DFT results

transition-state theory on rev-vdW-DF2//r²SCAN+rVV10 gives the reaction O-H* + Ru(EtCp)(dmpd) → O-Ru(EtCp)* + Hdmpd (Ru(EtCp)(dmpd) = (2,4-dimethylpentadienyl)(ethylcyclopentadienyl)ruthenium) at a full inhibitor layer of (dimethylamino)trimethylsilane (bound by SiMe3(NMe2) + H* → SiC3H9* + C2H7N; 2.8 per nm²) on amorphous SiO2 film surface with an areal OH density of 4.1/nm² (lateral cell area 1.45 nm², under 10 Pa of gas) (remark: not checked against measurements; from a constrained structure, not a true saddle; one patch of a glass that a learned potential made; the slab has a lower form; with estimated vibrations) an Arrhenius E_a of the reaction from the adsorbed state at 250 °C of 2.71 eV, a common logarithm of the forward reaction rate coefficient (per second, from the adsorbed state) at 250 °C of -12.8, a log10(k_−1/s⁻¹) for the reverse step at 250 °C of 9.2 and a log10 of the reaction probability at 250 °C of -28.2. HSE06 ΔSCF on r²SCAN+rVV10 geometries gives a surface Ga atom (bonded to 5 O; 4.3 Å below the adsorbate-free surface's top heavy atom) beside intact adsorbed SiF4 on am-InGaZnO4 with a surface OH concentration of 6.9 per nm² (surface concentration Γ = 0.86 nm⁻²) (remark: its lab check passed, but had no case like this; one small patch, and a learned potential made the glass; the surface is metastable, as it has a lower form; a bond of the surface opens) a XPS chemical shift of Ga 2p3/2 from the substrate component of 0.25 eV.